Computed values

We ran PBE+D3(BJ) on Hf4S4Te3Se (P1) (remark: doubtful: it relaxed to a cell whose proportions differ from the given one's by over 8%) and found that its E_mix (ref. HfSSe and HfSTe, both C2/m) is 4.671 meV/atom.